Calculated properties

| formula | symmetry | system | theory | result |
|---|---|---|---|---|
| Ti₄N₃ | Cmmm, #65 | - | HSE | volume 10.5 Å³ per atom |
| In₂Al₄AsSb₅ | P3m1, #156 | fixed Ga₂Al₄AsSb₅ cell | mBEEF | computed smallest direct gap 0.364 eV |